Simulation summary

compound & case & theory & remark & result \\
\hline
CHCHC(CC)CHCHCC* + O* → CCHC(CC)CHCHCC* + OH* on Ru(0001) & - & harmonic transition-state theory on optB88-vdW//rev-vdW-DF2 & the same calculation in rev-vdW-DF2 missed its lab check on barriers & log10(k$_{f}$/s⁻¹) at 200 °C, per site at unit coverages -0.6; log10(k$_{f}$/s⁻¹) at 300 °C, per site at unit coverages 1.9; log10(k$_{f}$/s⁻¹) at 400 °C, per site at unit coverages 3.6; log10(k$_{rev}$/s⁻¹) at 300 °C, per site at unit coverages 5.1 \\
an O vacancy near the interface of amorphous Al2O3 on amorphous In3GaZn2O8 & 4.2 Å into the amorphous In3GaZn2O8 from interface 2, at a site bonded to 3 In & r²SCAN & one site in one model; one charge is only metastable; the glass itself may hold the carrier; the defect moves or rebonds away from this site; not converged with the cell's size; a lower structure may be missing; the same calculation in HSE06 missed its lab check & thermodynamic charge-state transition energy (+2/0) measured from the valence band top of amorphous In$_{3}$GaZn$_{2}$O$_{8}$ 1.88 eV \\
isolated neutral He–Pt diatomic system & spin-polarized (unrestricted), lowest state found & scalar-relativistic r2SCAN & - & expectation value of S² at a separation of 2.4 Å 2.00; expectation value of S² at a separation of 2.6 Å 2.00 \\
InGaZnO4 (R3m) with W on 11.1% of the Ga sites (1.4×10²¹ cm⁻³) & crystal with Ga and Zn in separate layers, periodic array of neutral dopants, at the undoped r2SCAN lattice, site symmetry m, no spin-orbit coupling & TASK on r2SCAN geometries & not checked against measurements; another form is close in energy, and other methods may prefer it & Fermi energy measured from the bottom of the conduction band in the dopant-free host with as many added electrons and a uniform neutralizing background 1.261 eV \\